First-principles data

pristine α-Fe2O3(01-12), reaction Fe* + Al(CH3)3(g) → [1 Al in Fe's place]* + Fe(CH3)3(g) at a top Fe atom (originally bonded to 5 O), 1.35 nm² cell / RPBE//r2SCAN+rVV10 (remark: not checked against measurements) / ΔE_conv -0.22 eV
pristine ruthenium (0001) substrate, C atom (bonded to H, 2 C and Hf; one of 5 alike) of intact adsorbed HfCp(NMe2)3, coverage 0.99 per nm² / PBEsol ΔSCF on r2SCAN+rVV10 geometries (remark: its lab check passed, but had no case like this; the hole is probably overscreened in this small cell; a charge-transfer final state, so the main line may lie higher) / C 1s core-level binding energy (CLBE, Fermi-level reference, aligned to one measured peak) 285.19 eV